DFT results

r2SCAN+D3(BJ)-ATM predicts that Y$_{3}$Sc$_{2}$Al$_{2}$N$_{7}$ (space group R$\bar{3}$m, no. 166) has a calculated smallest direct gap of 1.270 eV.